DFT results

| crystal | space group | system | method | remark | result |
|---|---|---|---|---|---|
| clean (0001) facet of Ru | - | dicarbonyl(cyclopentadienyl)cobalt adsorbed on a full inhibitor layer of bis(dimethylamino)dimethylsilane (bound by SiMe2(NMe2)2 → SiC6H17N2* + ½ H2; 1.9 per nm²), less one molecule per cell,, simulation cell cross-section 1.57 nm² | transition-state theory on rev-vdW-DF2//r2SCAN+rVV10 | not checked against measurements; with estimated vibrations | Arrhenius activation energy of molecular desorption (250 °C) 2.96 eV; log10 of the rate constant of molecular desorption in s⁻¹ (150 °C) -16.6; log10 of the rate constant of molecular desorption in s⁻¹ (250 °C) -9.9; log10 of the rate constant of molecular desorption in s⁻¹ (350 °C) -5.3 |
| vacuum-separated HfO₂ (111) slab containing 3 cation layers and constructed from the monoclinic structure (space group P21/c) | - | with 4 adsorbed H₂O per face in a 49 Å² surface unit cell | one-shot HSE06 on r2SCAN+rVV10 orbitals and geometries | not checked against measurements; sensitive to the arrangement of H; the k-mesh can miss a band edge | ionisation energy (mean of both faces) 7.08 eV; electron affinity (mean of both faces) 0.92 eV; calculated band gap (counting any surface states) 6.17 eV |
| dissociation of IrCl₃Br into IrCl₃ and Br in the gas phase | - | - | r2SCAN-D4//ωB97X-D3(BJ) | not checked against measurements; a ground state's spin is unsure | bond dissociation energy at 0 K 2.15 eV |
| a rearranged form of amorphous Al2O3 with OH, after adsorbing 0.9 HF per nm² | - | 1.11 nm² cell | r2SCAN+rVV10 | a rebuilt layer, which a real surface needn't reach; from a provisional projection; one patch of a glass that a learned potential made | mean F-Al ICOHP (added F bonded to 1 Al) -7.59 eV; mean F-Al bond order ICOBI (added F bonded to 1 Al) 0.63 |
| vacuum-separated Hf₀.₅Zr₀.₅O₂ (001) slab containing 6 cation layers and constructed from the monoclinic structure (space group P21/c) | - | Hf and Zr ordered in alternating planes, 1 × (O → 2 Cl) per face per 27 Å² surface cell | r2SCAN+rVV10 | not checked against measurements | mean bond length of O bound to 4 cations (at the face with the lower vacuum level) 2.19 Å; mean Bader charge of O bound to 4 cations (at the face with the lower vacuum level) -1.34 e |
| bare Mo(110) versus bare amorphous Al2O3 | - | initial uptake of MoCl5 with no inhibitor, precursor at 10 Pa | transition-state theory on rev-vdW-DF2//r2SCAN+rVV10 (no better than guessing on published processes) | this method missed its lab check on sticking probabilities; first steps on ideal surfaces, not a film's selectivity; one patch of a glass that a learned potential made; the limits are for a further step that takes 1 s or no time; this approach missed its lab check on selectivity; uptake on Mo(110) may be too high; uptake on bare Al2O3 may be too high | lower limit of log10 of the uptake rate on Mo(110) over that on bare Al2O3 (550 °C) 0.0; upper limit of log10 of the uptake rate on Mo(110) over that on bare Al2O3 (550 °C) 1.1 |
| O in place of one Si atom 0.6 Å below the Si-terminated C54-TiSi2(111) surface | - | axes a < b < c, O relaxes off the site | BEEF-vdW on rescaled rev-vdW-DF2 geometries | the same calculation in rev-vdW-DF2 missed its lab check on pure metals; the clean surface is partly reconstructed | substitution energy (O taken from gaseous H2O minus H2, Si returned to solid Si) -0.39 eV; segregation energy (from the like site 4.4 Å deep, negative if this site is favored) -2.27 eV |
| pair of neutral B and I atoms in vacuum | - | lowest electronic state found, head-on collision, vs. center-of-mass energy | scalar-relativistic ωB97M-V | not checked against measurements | distance of closest approach (at 1000 eV) 0.4107 Å; distance of closest approach (at 3000 eV) 0.2577 Å |
| the gas-phase ion-pair formation e⁻ + Rh(allyl)(CO)2 → Rh(allyl)(CO)⁻ + CO⁺ + e⁻ | - | - | r2SCAN-D4//ωB97X-D3(BJ) | not checked against measurements | thermochemical threshold energy at 0 K 14.97 eV |
| clean NiAl(110) | - | F atom (in C4F4; bonded to C; F-C 1.31 Å; one of 2 alike) of reacted hexafluorobutadiene (split into 2 × F (on Al) and C4F4 (on Al and Ni)), surface coverage 1.08 nm⁻² | r2SCAN+rVV10 | other products may be lower | height above the adsorbate-free surface's top heavy atom 3.9 Å |
| tin-doped monoclinic ZrO₂, S.G. P21/c, 6.25% cation-site doping, 1.56% of O sites vacant and uncompensated | - | zero external stress, random alloy modelled by one Zr₃₀Sn₂O₆₃ SQS | HSE06 on r2SCAN+rVV10 geometries | not checked against measurements | energy relative to the polar Pca21 phase -48.0 meV per formula unit |
| TaN | P-6m2 | randomly placed Si atoms on Ta sites, 5.9 per 100 lattice sites, or 12% of the Ta sites | DFT-PBEsol | - | root-mean-square displacement of the atoms from their lattice sites 0.20 Å; largest principal strain against the perfect crystal at equal volume (in any cell, uncertain by up to 2 points) 0.9 % |
| β-Si₃N₄(0001) with 6.0 OH/nm² and 6.0 NH/nm² | - | MoOF4 adsorbed, simulation cell cross-section 1.50 nm² | transition-state theory on r2SCAN+rVV10 | not checked against measurements; includes a surface proton's move; the slab has a lower form | Arrhenius activation energy of molecular desorption (250 °C) 1.07 eV; log10 of the prefactor of molecular desorption in s⁻¹ (250 °C) 17.1; log10 of the rate constant of molecular desorption in s⁻¹ (150 °C) 4.3; log10 of the rate constant of molecular desorption in s⁻¹ (250 °C) 6.8; log10 of the rate constant of molecular desorption in s⁻¹ (350 °C) 8.4; log10 of the rate constant of molecular desorption in s⁻¹ (450 °C) 9.6 |
| a-InGaZnO₄ with OH coverage of 6.9 nm⁻² | - | Cl atom (in Cl3Hf; bonded to Hf, and to Ga of the surface) of the adsorbed product of the step O-H* + HfCl4 → O-HfCl3* + HCl, surface coverage 0.86 nm⁻² | r2SCAN ΔSCF on r2SCAN+rVV10 geometries | not checked against measurements; one small patch, and a learned potential made the glass; the surface is metastable, as it has a lower form; the product may have lower forms | core-level Cl 2p3/2 binding-energy shift (relative to Cl bonded to Hf in gaseous HfCl4) -2.14 eV; initial-state part of the Cl 2p3/2 shift (relative to Cl bonded to Hf in gaseous HfCl4) -0.83 eV; final-state (screening) part of the Cl 2p3/2 shift (relative to Cl bonded to Hf in gaseous HfCl4) -1.31 eV |
| atomic N adsorbed on chlorinated rutile TiO2(110), with 2.6 terminal Cl and 2.6 bridging Cl per nm² | - | coverage 0.87 per nm² | rev-vdW-DF2//r2SCAN+rVV10 | not checked against measurements; depends on the slab's thickness; at best metastable, as a reacted form is lower in r2SCAN+rVV10; a bond of the surface opens | adsorption energy (negative if bound) -1.86 eV; adsorption energy (against half a free N2 molecule) 3.30 eV |
| clean C54 TiSi₂(001) versus amorphous SiO₂ with 4.1 OH groups per nm² | - | initial uptake of MoCl5 after the inhibitor acetylacetone (enol) (100 Pa; a layer with a one-molecule gap in each cell wherever it stays), precursor gas at 10 Pa | transition-state theory on r2SCAN+rVV10 (no better than guessing on published processes) | this method missed its lab check on sticking probabilities; first steps on ideal surfaces, not a film's selectivity; one patch of a glass that a learned potential made; the slab has a lower form; this approach missed its lab check on selectivity; uptake on SiO2 may be too low; uptake on TiSi2(001) may be too high | log10 of the uptake rate on TiSi2(001) over that on SiO2 (250 °C) 1.0; log10 of the uptake rate on TiSi2(001) over that on SiO2 (400 °C) 1.8; log10 of the uptake rate on TiSi2(001) over that on SiO2 (550 °C) 2.2 |
| gas-phase dissociation AlMe2(GeH3) → AlMe2 + GeH3 | - | - | PBE0-D3(BJ)//ωB97X-D3(BJ) | not checked against measurements | bond dissociation energy at 0 K 2.91 eV |
| amorphous Si₂N₂O surface model with NH₂, OH and NH groups at respective areal densities of 1.7, 3.4 and 3.4 nm⁻² | - | reaction O-H* + HfCl4 → O-HfCl3* + HCl at a full inhibitor layer of (dimethylamino)trimethylsilane (bound by SiMe3(NMe2) + H* → SiC3H9* + C2H7N; 2.5 per nm²), less one molecule per cell,, simulation cell cross-section 1.18 nm² | optB88-vdW//r2SCAN+rVV10 | not checked against measurements; its edge-sharing tetrahedra may be unusually reactive; one patch of a glass that a learned potential made; the slab has a lower form | reaction energy (from the separated reactants to the adsorbed products) -0.57 eV; reaction energy (from the separated reactants to the separated products) -0.42 eV |
| clean (111) facet of Cu | - | reaction HfCl4 → HfCl3* + Cl* at a full inhibitor layer of pyrrole (bound by pyrrole → C4H4N* + ½ H2; 4.0 per nm²), surface cell area 1.48 nm², p = 10 Pa | transition-state theory on rev-vdW-DF2//r2SCAN+rVV10 | not checked against measurements; an unconfirmed saddle; the inhibitors move aside, over an unknown barrier; with estimated vibrations | log10 of the rate constant of the reaction from the adsorbed state in s⁻¹ (250 °C) 8.7 |
| (001) CuCl₂ | - | reaction Cu(HCOO)* + Cl* → Cu vacancy + CuCl(HCOO)(g) at a top Cu atom (originally bonded to 4 Cl), 1.67 nm^2 surface supercell | r2SCAN+rVV10 | not checked against measurements; a lower magnetic state may exist | desorption energy of the etch product 2.99 eV |
| acid hydrolysis of the Ge–O bond in Ge(OH)₃-OSiH₃ (a cluster model of SiGe oxide) with aqueous H₃O⁺ | - | 3 additional explicit water molecules, 1 M etchant, associative mechanism | ωB97M-V/C-PCM//B3LYP-D4 | this method missed its lab check; the change with temperature is unreliable; probably too high, as the hydronium must stay beside the bond | log10 of the Eyring rate per bond in s⁻¹ (80 °C, 1 mol/L of etchant) 2.2; log10 of the Eyring rate per bond in s⁻¹ (160 °C, 1 mol/L of etchant) 2.2 |
| tetragonal Ru₂Al₃ | I4/mmm, tetragonal | chemical (antisite) disorder, long-range order parameter S = 0.50, with 1 fully ordered and 0 fully disordered | DFT-PBEsol | a cell changed shape, which a film might not allow | typical distance from Ru to the nearest Ru 2.73 Å; typical distance from Ru to the nearest Al 2.50 Å; typical distance from Al to the nearest Al 2.64 Å |
| gas-phase ligand exchange between CoCl₂ and Al(CH₃)₃ to form Co(CH₃)Cl and Al(CH₃)₂Cl | - | - | ωB97X-D3(BJ) | - | Co-C distance (new bond in the first product) 1.96 Å; Co-C Mayer bond order (new bond in the first product) 1.05; Hirshfeld charge on the Co in the first product 0.51 e; Al-Cl distance (new bond in the second product) 2.11 Å; Al-Cl Mayer bond order (new bond in the second product) 1.14; Hirshfeld charge on the Al in the second product 0.58 e |
| β-Ga2O3 | C2/m | Zn on Ga's site, charge +1, spin 1, on the Ga site with 4 O at a mean 1.84 Å, about Cs symmetry, nucleus: Ga with 4 O at 1.82 to 1.87 Å, 3.22 Å from the atom with the most spin, mean of 2 alike | PBEsol on HSE06 geometries | - | quadrupole coupling eQVzz/h of ⁶⁹Ga 20.2 MHz; net spin on the atom (in its Voronoi cell) -0.001 electrons |
| (101) surface of α-cristobalite SiO₂ bearing 2.4 trimethylsiloxy and 2.4 OH groups per square nanometer | - | intact adsorbed pyridine, surface coverage 0.61 nm⁻² | r2SCAN on r2SCAN+rVV10 geometries | one of several forms of this termination | shift of the vacuum level by the adsorbate (relative to the adsorbate-free surface) -0.54 eV |
| two MnP-type NiSi(010) electrodes joined by 12.3 C atoms per nm² | - | stack given from the bottom upwards, close-packed rows aligned | DFT (r2SCAN) | this method missed its lab check; an idealized interface; the parted faces rebuild; a lower structure may exist | work of separation (at the weakest cut) 2.57 J/m² |
| wurtzite AlN alloyed with Sc at 50% of cation sites, where Sc-containing and Sc-free basal cation planes alternate | - | no applied stress or strain, Al₂₄Sc₂₄N₄₈ cell, mono-domain | DFT (r2SCAN) | functionals disagree widely | piezoelectric constant e33 1.83 C/m² |
| uncovered (110) face of molybdenum | - | F atom (bonded to 2 Mo of the surface) of the adsorbed product of the step WF5* → WF4* + F* (earlier: WF6 dissociates at its bond to F), surface coverage 0.89 nm⁻² | r2SCAN ΔSCF on r2SCAN+rVV10 geometries | not checked against measurements; the product may have lower forms | core-level F 1s binding-energy shift (relative to F bonded to W in gaseous WF6, after adding the adsorbate-free surface's work function) -4.62 eV; initial-state part of the F 1s shift (relative to F bonded to W in gaseous WF6, after adding the adsorbate-free surface's work function) -1.43 eV; final-state (screening) part of the F 1s shift (relative to F bonded to W in gaseous WF6, after adding the adsorbate-free surface's work function) -3.19 eV |
| gas-phase reaction Ru(C2H5)Cp(CO)2 + Si(NH2)4 → Ru(NHSi(NH2)3)(C2H5)(CO)2 + CpH | - | second reactant: a molecular model of an amino group; surface modeled: silicon nitride | transition-state theory with Eckart tunneling on PW6B95-D3(BJ)//ωB97X-D3(BJ) | not checked against measurements; another of the model's groups binds in the highest saddle, which may lie too low | log10 of the rate constant in cm³ molecule⁻¹ s⁻¹ (100 °C, high-pressure limit) -30.4; log10 of the rate constant in cm³ molecule⁻¹ s⁻¹ (200 °C, high-pressure limit) -27.4; log10 of the rate constant in cm³ molecule⁻¹ s⁻¹ (300 °C, high-pressure limit) -25.5; log10 of the rate constant in cm³ molecule⁻¹ s⁻¹ (400 °C, high-pressure limit) -24.1 |
| formation of ReC₅O₅(g) from 1/2 Re₂(CO)₁₀(s) | - | molecular solid, space group: C2/c, formula units per primitive cell: 2 | rev-vdW-DF2 | this method missed its lab check on differences between like compounds | change in zero-point energy on sublimation -4.8 kJ/mol |
| Si(100)-(2×1):H with one H per dimer atom versus amorphous SiO₂ with 4.1 OH nm⁻² | - | initial uptake of tricarbonyl(trimethylenemethane)ruthenium with no inhibitor, precursor gas at 10 Pa | transition-state theory on optB88-vdW//r2SCAN+rVV10 (no better than guessing on published processes) | r2SCAN+rVV10 missed its lab check on sticking probabilities; first steps on ideal surfaces, not a film's selectivity; one patch of a glass that a learned potential made; the reference surface relaxed to a lower form; the slab has a lower form; this approach missed its lab check on selectivity; uptake on H-terminated Si is rough | log10 of the uptake rate on H-terminated Si over that on SiO2 (150 °C) -11.8 |
| SiH2(NMe2)2 adsorbed on Ir(111), with a quarter layer of O in fcc hollows (2×2) | - | intact molecule, surface coverage 0.98 nm^-2 | vdW-DF2 | not checked against measurements; at best metastable, as a reacted form is lower in r2SCAN+rVV10 | adsorption energy (negative if bound) -1.19 eV |